| Formula | Space group | Case | Functional | Remark | ²⁹Si isotropic hyperfine coupling constant [MHz] | b(²⁹Si) (A∥ = a + 2b) [MHz] |
|---|---|---|---|---|---|---|
| 3C-silicon carbide | - | V(Si), 3C polytype, charge -1, spin 3/2, about Td symmetry, nucleus: Si with 4 C at 1.88 to 1.89 Å, 4.65 Å from the atom with the most spin, mean of 12 alike | DFT-HSE06 | the isotropic part lacks core polarization | -1.14 | -0.30 |
| diamond cubic Si | Fd-3m | In on Si's site next to a vacancy of Si, charge -2, spin 1/2, about C2h symmetry, nucleus: Si with 4 Si at 2.35 to 2.36 Å, 3.91 Å from the atom with the most spin, mean of 4 alike | DD-PBE0 on HSE06 geometries | the isotropic part lacks core polarization | -8.34 | -1.98 |
| sinoite (disilicon dinitride oxide) | - | Hᵢ–P(Si) center, charge +1, spin 1/2, about C1 symmetry, nucleus: Si with 1 O at 1.61 Å and 3 N at 1.71 to 1.78 Å, 2.88 Å from the atom with the most spin | r²SCAN on HSE06 geometries | this charge is never the stable one; the isotropic part lacks core polarization | -1.62 | -0.53 |
| beta-silicon nitride | - | Zn(Si), charge 0, spin 1, about Cs symmetry, nucleus: Si with 4 N at 1.72 to 1.75 Å, 1.75 Å from the atom with the most spin, mean of 2 alike | PBEsol on HSE06 geometries | the isotropic part lacks core polarization | 10.5 | 0.15 |
| α-quartz SiO2 | P3221 | N on O's site next to N on O's site, charge +1, spin 1/2, about C1 symmetry, nucleus: Si with 3 O at 1.58 to 1.61 Å and 1 N at 1.81 Å, 1.81 Å from the atom with the most spin | DD-PBE0 on HSE06 geometries | the isotropic part lacks core polarization | 15.7 | -0.62 |
| zinc-blende Si₀.₅Ge₀.₅ | - | V(Si)–V(Ge) center, an ordered alloy, charge -2, spin 1, about Cs symmetry, nucleus: Si with 4 Ge at 2.40 to 2.44 Å, 4.33 Å from the atom with the most spin, mean of 4 alike | r²SCAN on HSE06 geometries | the isotropic part lacks core polarization | -17.8 | -3.06 |